DFT results

At the HSE06 with spin–orbit coupling level, electrons in Ag3Sn2Ge3P6 in I-43m shows a S (600 K, doping 1e+18 cm⁻³) of -275 uV/K, a S (600 K, doping 1e+19 cm⁻³) of -350 uV/K, a S (600 K, doping 1e+20 cm⁻³) of -182 uV/K and a S (600 K, doping 1e+21 cm⁻³) of -70 uV/K.
According to HSE06 with spin–orbit coupling, holes in CuFS2 in C2221 has a S (600 K, doping 1e+18 cm⁻³) of -3 uV/K, a S (600 K, doping 1e+19 cm⁻³) of -3 uV/K, a S (600 K, doping 1e+20 cm⁻³) of -2 uV/K and a S (600 K, doping 1e+21 cm⁻³) of 10 uV/K.
According to HSE06 with spin–orbit coupling, electrons in beta-GaS in P63/mmc has a S (600 K, doping 1e+18 cm⁻³) of -686 uV/K, a S (600 K, doping 1e+19 cm⁻³) of -488 uV/K, a S (600 K, doping 1e+20 cm⁻³) of -290 uV/K and a S (600 K, doping 1e+21 cm⁻³) of -102 uV/K.
At the r2SCAN with spin–orbit coupling level, electrons in O7Si2SrTi in Cmcm shows a S (600 K, doping 1e+18 cm⁻³) of -792 uV/K, a S (600 K, doping 1e+19 cm⁻³) of -594 uV/K, a S (600 K, doping 1e+20 cm⁻³) of -395 uV/K and a S (600 K, doping 1e+21 cm⁻³) of -195 uV/K.
According to r2SCAN with spin–orbit coupling, holes in B2O6SrZr in R-3 has a S (600 K, doping 1e+18 cm⁻³) of 790 uV/K, a S (600 K, doping 1e+19 cm⁻³) of 592 uV/K, a S (600 K, doping 1e+20 cm⁻³) of 394 uV/K and a S (600 K, doping 1e+21 cm⁻³) of 201 uV/K.
At the hybrid DFT (HSE06) level, holes in AgHoTe2 in P-421m shows a S (600 K, doping 1e+18 cm⁻³) of 485 uV/K, a S (600 K, doping 1e+19 cm⁻³) of 293 uV/K, a S (600 K, doping 1e+20 cm⁻³) of 149 uV/K and a S (600 K, doping 1e+21 cm⁻³) of 83 uV/K.
According to r2SCAN with spin–orbit coupling, electrons in CsNaO3Ti in Cmcm has a S (600 K, doping 1e+18 cm⁻³) of -700 uV/K, a S (600 K, doping 1e+19 cm⁻³) of -502 uV/K, a S (600 K, doping 1e+20 cm⁻³) of -306 uV/K and a S (600 K, doping 1e+21 cm⁻³) of -128 uV/K.
According to r2SCAN with spin–orbit coupling, holes in Ca3GeN3 in R-3 (remark: The undoped crystal's own electrons and holes change the coefficient by 10 μV/K or more up to 10¹⁸ per cm³ at 600 K and up to 10¹⁹ at 900 K, and the second set's often at heavier doping and lower temperature too. Those values, of which some even have their sign reversed, hang on the gap, and on giving electrons and holes the same relaxation time. r2SCAN usually makes a gap too narrow. HSE06 gives these bands a gap of 1.26 eV) has a S (600 K, doping 1e+18 cm⁻³) of 697 uV/K, a S (600 K, doping 1e+19 cm⁻³) of 519 uV/K, a S (600 K, doping 1e+20 cm⁻³) of 322 uV/K and a S (600 K, doping 1e+21 cm⁻³) of 134 uV/K.
At the HSE06 with spin–orbit coupling level, holes in AsSbSe2Te in R3m shows a S (600 K, doping 1e+18 cm⁻³) of 350 uV/K, a S (600 K, doping 1e+19 cm⁻³) of 375 uV/K, a S (600 K, doping 1e+20 cm⁻³) of 220 uV/K and a S (600 K, doping 1e+21 cm⁻³) of 75 uV/K.
According to HSE06 with spin–orbit coupling, holes in Heusler BiPd2Y has a S (600 K, doping 1e+18 cm⁻³) of 10 uV/K, a S (600 K, doping 1e+19 cm⁻³) of 10 uV/K, a S (600 K, doping 1e+20 cm⁻³) of 15 uV/K and a S (600 K, doping 1e+21 cm⁻³) of 39 uV/K.
According to r2SCAN with spin–orbit coupling, electrons in BaZnOSe in Cmcm has a S (600 K, doping 1e+18 cm⁻³) of -498 uV/K, a S (600 K, doping 1e+19 cm⁻³) of -305 uV/K and a S (600 K, doping 1e+20 cm⁻³) of -138 uV/K.
At the HSE06 with spin–orbit coupling level, holes in CaO6SnTe in P-31c (remark: The holes are so heavy that they may hop rather than move in bands, which the calculation assumes) shows a S (600 K, doping 1e+18 cm⁻³) of 828 uV/K, a S (600 K, doping 1e+19 cm⁻³) of 630 uV/K, a S (600 K, doping 1e+20 cm⁻³) of 432 uV/K and a S (600 K, doping 1e+21 cm⁻³) of 238 uV/K.
At the r2SCAN with spin–orbit coupling level, holes in Al2O4Sr in P63 shows a S (600 K, doping 1e+18 cm⁻³) of 745 uV/K, a S (600 K, doping 1e+19 cm⁻³) of 547 uV/K, a S (600 K, doping 1e+20 cm⁻³) of 349 uV/K and a S (600 K, doping 1e+21 cm⁻³) of 157 uV/K.
According to HSE06 with spin–orbit coupling, holes in Ag2SiO3 in P212121 has a S (600 K, doping 1e+18 cm⁻³) of 708 uV/K, a S (600 K, doping 1e+19 cm⁻³) of 510 uV/K, a S (600 K, doping 1e+20 cm⁻³) of 313 uV/K and a S (600 K, doping 1e+21 cm⁻³) of 133 uV/K.
At the HSE06 with spin–orbit coupling level, electrons in HfMgN2 in Pnma shows a S (600 K, doping 1e+18 cm⁻³) of -570 uV/K, a S (600 K, doping 1e+19 cm⁻³) of -373 uV/K, a S (600 K, doping 1e+20 cm⁻³) of -184 uV/K and a S (600 K, doping 1e+21 cm⁻³) of -57 uV/K.
According to r2SCAN with spin–orbit coupling, holes in cubic AlLaO3 in Pm-3m has a S (600 K, doping 1e+18 cm⁻³) of 828 uV/K, a S (600 K, doping 1e+19 cm⁻³) of 630 uV/K, a S (600 K, doping 1e+20 cm⁻³) of 432 uV/K and a S (600 K, doping 1e+21 cm⁻³) of 240 uV/K.